* neutral Cr atom interacting with a neutral Y atom in vacuum, lowest electronic state found: scalar-relativistic r2SCAN energy of the next electron configuration found above the lowest (1.4 Å apart) 0.56 eV, energy of the next electron configuration found above the lowest (1.5 Å apart) 0.04 eV, energy of the next electron configuration found above the lowest (1.6 Å apart) 0.47 eV, energy of the next electron configuration found above the lowest (2 Å apart) 0.66 eV, energy of the next electron configuration found above the lowest (2.2 Å apart) 0.47 eV
* neutral Zr atom interacting with a neutral Xe atom in vacuum, lowest electronic state found: scalar-relativistic r2SCAN energy of the next electron configuration found above the lowest (2.2 Å apart) 0.12 eV, energy of the next electron configuration found above the lowest (2.4 Å apart) 0.28 eV, energy of the next electron configuration found above the lowest (2.6 Å apart) 0.29 eV, energy of the next electron configuration found above the lowest (2.8 Å apart) 0.26 eV, energy of the next electron configuration found above the lowest (3 Å apart) 0.21 eV, energy of the next electron configuration found above the lowest (3.25 Å apart) 0.15 eV
* an isolated pair of neutral Hf atoms, lowest electronic state found: scalar-relativistic r2SCAN energy of the next electron configuration found above the lowest (0.4 Å apart) 0.79 eV, energy of the next electron configuration found above the lowest (0.45 Å apart) 0.06 eV, energy of the next electron configuration found above the lowest (0.8 Å apart) 0.49 eV, energy of the next electron configuration found above the lowest (0.9 Å apart) 0.90 eV, energy of the next electron configuration found above the lowest (1 Å apart) 0.90 eV, energy of the next electron configuration found above the lowest (1.1 Å apart) 0.93 eV
* neutral Ti atom interacting with a neutral Au atom in vacuum, lowest electronic state found: scalar-relativistic r2SCAN energy of the next electron configuration found above the lowest (1.2 Å apart) 0.16 eV, energy of the next electron configuration found above the lowest (1.3 Å apart) 0.03 eV, energy of the next electron configuration found above the lowest (1.4 Å apart) 0.05 eV, energy of the next electron configuration found above the lowest (1.5 Å apart) 0.02 eV, energy of the next electron configuration found above the lowest (1.6 Å apart) 0.03 eV, energy of the next electron configuration found above the lowest (1.8 Å apart) 0.18 eV
* neutral Cd atom interacting with a neutral Pt atom in vacuum, lowest electronic state found: scalar-relativistic r2SCAN energy of the next electron configuration found above the lowest (2 Å apart) 0.84 eV, energy of the next electron configuration found above the lowest (2.2 Å apart) 0.42 eV, energy of the next electron configuration found above the lowest (2.4 Å apart) 0.11 eV
* an isolated pair of neutral Sc and La atoms, lowest electronic state found: scalar-relativistic r2SCAN energy of the next electron configuration found above the lowest (0.3 Å apart) 0.67 eV, energy of the next electron configuration found above the lowest (0.45 Å apart) 0.66 eV, energy of the next electron configuration found above the lowest (0.5 Å apart) 0.14 eV, energy of the next electron configuration found above the lowest (0.6 Å apart) 0.25 eV, energy of the next electron configuration found above the lowest (1 Å apart) 0.23 eV, energy of the next electron configuration found above the lowest (1.2 Å apart) 0.19 eV
* neutral H atom interacting with a neutral Sc atom in vacuum, lowest electronic state found: scalar-relativistic r2SCAN energy of the next electron configuration found above the lowest (0.6 Å apart) 0.57 eV, energy of the next electron configuration found above the lowest (0.7 Å apart) 0.79 eV, energy of the next electron configuration found above the lowest (0.8 Å apart) 0.78 eV, energy of the next electron configuration found above the lowest (0.9 Å apart) 0.70 eV, energy of the next electron configuration found above the lowest (1 Å apart) 0.60 eV, energy of the next electron configuration found above the lowest (1.1 Å apart) 0.43 eV
* neutral K atom interacting with a neutral Au atom in vacuum, lowest electronic state found: scalar-relativistic r2SCAN energy of the next electron configuration found above the lowest (0.3 Å apart) 0.83 eV, energy of the next electron configuration found above the lowest (0.35 Å apart) 0.33 eV, energy of the next electron configuration found above the lowest (0.4 Å apart) 0.64 eV, energy of the next electron configuration found above the lowest (0.5 Å apart) 0.03 eV, energy of the next electron configuration found above the lowest (0.6 Å apart) 0.23 eV
* neutral Ru atom interacting with a neutral Pd atom in vacuum, lowest electronic state found: scalar-relativistic r2SCAN energy of the next electron configuration found above the lowest (1.5 Å apart) 0.34 eV, energy of the next electron configuration found above the lowest (1.6 Å apart) 0.49 eV, energy of the next electron configuration found above the lowest (1.8 Å apart) 0.43 eV, energy of the next electron configuration found above the lowest (2 Å apart) 0.82 eV, energy of the next electron configuration found above the lowest (2.2 Å apart) 0.58 eV
* neutral P atom interacting with a neutral La atom in vacuum, lowest electronic state found: scalar-relativistic r2SCAN energy of the next electron configuration found above the lowest (0.3 Å apart) 0.18 eV, energy of the next electron configuration found above the lowest (0.4 Å apart) 0.98 eV, energy of the next electron configuration found above the lowest (0.9 Å apart) 0.77 eV, energy of the next electron configuration found above the lowest (1 Å apart) 0.70 eV, energy of the next electron configuration found above the lowest (1.1 Å apart) 0.61 eV, energy of the next electron configuration found above the lowest (1.2 Å apart) 0.40 eV
* neutral Co atom interacting with a neutral Au atom in vacuum, lowest electronic state found: scalar-relativistic r2SCAN energy of the next electron configuration found above the lowest (1.2 Å apart) 0.03 eV, energy of the next electron configuration found above the lowest (1.3 Å apart) 0.02 eV, energy of the next electron configuration found above the lowest (1.4 Å apart) 0.20 eV, energy of the next electron configuration found above the lowest (1.5 Å apart) 0.20 eV, energy of the next electron configuration found above the lowest (1.6 Å apart) 0.03 eV, energy of the next electron configuration found above the lowest (1.8 Å apart) 0.15 eV
* neutral Lu atom interacting with a neutral Hf atom in vacuum, lowest electronic state found: scalar-relativistic r2SCAN energy of the next electron configuration found above the lowest (0.4 Å apart) 0.47 eV, energy of the next electron configuration found above the lowest (0.45 Å apart) 0.56 eV, energy of the next electron configuration found above the lowest (0.5 Å apart) 0.27 eV, energy of the next electron configuration found above the lowest (0.7 Å apart) 0.73 eV, energy of the next electron configuration found above the lowest (0.8 Å apart) 0.71 eV, energy of the next electron configuration found above the lowest (0.9 Å apart) 0.34 eV
* neutral Hg atom interacting with a neutral Pb atom in vacuum, lowest electronic state found: scalar-relativistic r2SCAN energy of the next electron configuration found above the lowest (2.2 Å apart) 0.93 eV, energy of the next electron configuration found above the lowest (2.4 Å apart) 0.95 eV, energy of the next electron configuration found above the lowest (2.6 Å apart) 0.78 eV, energy of the next electron configuration found above the lowest (2.8 Å apart) 0.57 eV
* neutral Ni atom interacting with a neutral Zn atom in vacuum, lowest electronic state found: scalar-relativistic r2SCAN energy of the next electron configuration found above the lowest (1.4 Å apart) 0.50 eV, energy of the next electron configuration found above the lowest (1.5 Å apart) 0.53 eV, energy of the next electron configuration found above the lowest (1.6 Å apart) 0.39 eV, energy of the next electron configuration found above the lowest (1.8 Å apart) 0.22 eV, energy of the next electron configuration found above the lowest (2 Å apart) 0.26 eV, energy of the next electron configuration found above the lowest (2.2 Å apart) 0.21 eV
* an isolated pair of neutral Br and Ru atoms, lowest electronic state found: scalar-relativistic r2SCAN energy of the next electron configuration found above the lowest (1.3 Å apart) 0.12 eV, energy of the next electron configuration found above the lowest (1.4 Å apart) 0.20 eV, energy of the next electron configuration found above the lowest (1.5 Å apart) 0.20 eV, energy of the next electron configuration found above the lowest (1.6 Å apart) 0.57 eV, energy of the next electron configuration found above the lowest (1.8 Å apart) 0.61 eV, energy of the next electron configuration found above the lowest (2 Å apart) 0.29 eV
* an isolated pair of neutral Fe and Sb atoms, lowest electronic state found: scalar-relativistic r2SCAN energy of the next electron configuration found above the lowest (0.35 Å apart) 0.25 eV, energy of the next electron configuration found above the lowest (0.45 Å apart) 0.54 eV, energy of the next electron configuration found above the lowest (0.5 Å apart) 0.64 eV, energy of the next electron configuration found above the lowest (0.6 Å apart) 0.16 eV, energy of the next electron configuration found above the lowest (0.8 Å apart) 0.52 eV, energy of the next electron configuration found above the lowest (1 Å apart) 0.19 eV